HfGe3Se6S2, 2D form by WC -> density of states within about 0.2 eV of the Fermi level 0.276 states/eV per atom